## amorphous In-Zn oxide (In:Zn = 1:5), H atom (neighbours Zn at 1.57 Å (which has 3 O), Zn at 1.74 Å (3 O); nearest O at 2.41 and 2.48 Å) at an O vacancy with one H 2.0 Å away (charge 0; as H on metal; the missing O was bonded to 4 Zn; the metals nearest to the vacant site are Zn at 1.9 Å, Zn at 1.9 Å, Zn at 2.3 Å, Zn at 2.4 Å and Zn at 3.4 Å)
r²SCAN results
remark: not checked against measurements; a learned potential made the glass; it may ionize in a larger cell; this form is never the stable one in HSE06
A_iso(¹H): 51 MHz
smallest-magnitude eigenvalue of the ¹H hyperfine matrix: 48.9 MHz
intermediate-magnitude principal value of the ¹H hyperfine tensor: 49.3 MHz
largest-magnitude principal value of the ¹H hyperfine tensor: 54.7 MHz

## amorphous In-Ga-Zn oxide (In:Ga:Zn = 1:2:1), H atom (neighbours Zn at 1.68 Å (which has 4 O), In at 2.02 Å (4 O); nearest O at 2.69 and 2.78 Å) at an O vacancy holding one H (charge 0; as H on metal; the missing O was bonded to 1 In, 1 Ga and 1 Zn; nearest metals Ga at 1.8 Å, Zn at 2.2 Å, In at 2.5 Å, Zn at 3.2 Å and Ga at 3.2 Å)
LAK on r2SCAN geometries results
remark: not checked against measurements; a learned potential made the glass; this form is never the stable one in HSE06
A_iso(¹H): 44.3 MHz
smallest-magnitude eigenvalue of the ¹H hyperfine matrix: 39.4 MHz
intermediate-magnitude principal value of the ¹H hyperfine tensor: 40.1 MHz
largest-magnitude principal value of the ¹H hyperfine tensor: 53.5 MHz

## In-Ga-Zn oxide (amorphous, 1:4:1 metal atomic ratio), H atom (neighbours Ga at 1.68 Å (which has 4 O), In at 2.02 Å (5 O); nearest O at 2.60 and 2.85 Å) at an O vacancy holding one H (charge 0; as H on metal; the missing O was bonded to 1 In, 1 Ga and 1 Zn; nearest metals In at 1.9 Å, Ga at 1.9 Å, Zn at 2.3 Å, Ga at 3.5 Å and Ga at 3.7 Å)
LAK on r2SCAN geometries results
remark: not checked against measurements; a learned potential made the glass; it may ionize in a larger cell; this form is never the stable one in HSE06
A_iso(¹H): 41.4 MHz
smallest-magnitude eigenvalue of the ¹H hyperfine matrix: 34.6 MHz
intermediate-magnitude principal value of the ¹H hyperfine tensor: 35.1 MHz
largest-magnitude principal value of the ¹H hyperfine tensor: 54.6 MHz

## amorphous indium zinc oxide with an atomic In:Zn ratio of 2:1, H atom (neighbours Zn at 1.66 Å (which has 4 O), Zn at 1.91 Å (4 O), In at 2.35 Å (4 O); nearest O at 2.60 and 2.82 Å) at an O vacancy holding one H (charge 0; as H on metal; the missing O was bonded to 2 In and 1 Zn; nearest metals In at 2.1 Å, In at 2.2 Å, Zn at 2.8 Å, In at 3.5 Å and Zn at 3.7 Å)
r²SCAN results
remark: not checked against measurements; a learned potential made the glass; it may ionize in a larger cell; this form is never the stable one in HSE06
A_iso(¹H): 36.3 MHz
smallest-magnitude eigenvalue of the ¹H hyperfine matrix: 34.2 MHz
intermediate-magnitude principal value of the ¹H hyperfine tensor: 34.9 MHz
largest-magnitude principal value of the ¹H hyperfine tensor: 39.8 MHz

## amorphous gallium zinc oxide with an atomic Ga:Zn ratio of 1:2, H atom (neighbours Ga at 1.65 Å (which has 3 O), Zn at 1.94 Å (3 O); nearest O at 2.70 and 2.75 Å) at an O vacancy holding one H (charge 0; as H on metal; the missing O was bonded to 1 Ga and 3 Zn; nearest metals Zn at 1.7 Å, Zn at 2.0 Å, Zn at 2.1 Å, Ga at 2.2 Å and Zn at 3.3 Å)
r²SCAN results
remark: not checked against measurements; a learned potential made the glass; this form is never the stable one in HSE06
A_iso(¹H): 88 MHz
smallest-magnitude eigenvalue of the ¹H hyperfine matrix: 79.0 MHz
intermediate-magnitude principal value of the ¹H hyperfine tensor: 79.0 MHz
largest-magnitude principal value of the ¹H hyperfine tensor: 107 MHz

## a-InGaZnO₄, H atom (neighbours In at 1.80 Å (which has 4 O), In at 2.30 Å (5 O); nearest O at 2.65 and 2.77 Å) at an O vacancy holding one H (charge 0; as H on metal; the missing O was bonded to 3 In; nearest metals In at 2.0 Å, In at 2.2 Å, In at 2.3 Å, Zn at 3.1 Å and In at 3.1 Å)
HSE06 on r2SCAN geometries results
remark: not checked against measurements; a learned potential made the glass; the structure isn't a minimum in HSE06; it may ionize in a larger cell; this form is never the stable one in HSE06
A_iso(¹H): 69.2 MHz
smallest-magnitude eigenvalue of the ¹H hyperfine matrix: 66.2 MHz
intermediate-magnitude principal value of the ¹H hyperfine tensor: 66.6 MHz
largest-magnitude principal value of the ¹H hyperfine tensor: 74.8 MHz

## amorphous Ga2O3, H atom (neighbours Ga at 1.56 Å (which has 3 O); nearest O at 2.41 and 2.62 Å) at an O vacancy holding one H (charge 0; as H on metal; the missing O was bonded to 3 Ga; nearest metals Ga at 1.8 Å, Ga at 2.3 Å, Ga at 2.8 Å, Ga at 3.1 Å and Ga at 3.6 Å)
HSE06 on r2SCAN geometries results
remark: not checked against measurements; a learned potential made the glass; this form is never the stable one in HSE06
A_iso(¹H): 3.3 MHz
smallest-magnitude eigenvalue of the ¹H hyperfine matrix: 2.4 MHz
intermediate-magnitude principal value of the ¹H hyperfine tensor: 2.5 MHz
largest-magnitude principal value of the ¹H hyperfine tensor: 5.2 MHz

## In-Ga-Zn oxide (amorphous, 1:1:4 metal atomic ratio), H atom (neighbours Ga at 1.68 Å (which has 4 O), Zn at 1.71 Å (4 O), Zn at 2.20 Å (4 O); nearest O at 2.38 and 2.41 Å) at an O vacancy holding one H (charge 0; as H on metal; the missing O was bonded to 2 Ga and 2 Zn; nearest metals Ga at 1.8 Å, Zn at 1.8 Å, Zn at 2.5 Å, Ga at 2.6 Å and Zn at 3.3 Å)
LAK on r2SCAN geometries results
remark: not checked against measurements; a learned potential made the glass; it may ionize in a larger cell; this form is never the stable one in HSE06
A_iso(¹H): 7.9 MHz
smallest-magnitude eigenvalue of the ¹H hyperfine matrix: 6.7 MHz
intermediate-magnitude principal value of the ¹H hyperfine tensor: 7.2 MHz
largest-magnitude principal value of the ¹H hyperfine tensor: 9.8 MHz